First-principles data

Task: estimate the DD-PBE0 on HSE06 geometries result for a V_Ga-As_N pair in wurtzite gallium nitride (space group P63mc) (charge -2, spin 1/2, about Cs symmetry, nucleus: Ga with 3 N at 1.94 to 1.97 Å and 1 As at 2.37 Å, 2.37 Å from the atom with the most spin) (remark: the isotropic part lacks core polarization).
Answer: gallium-69 contact hyperfine constant 77.5 MHz and dipolar hyperfine coupling T(⁶⁹Ga) (A∥ = A_iso + 2T) 10.4 MHz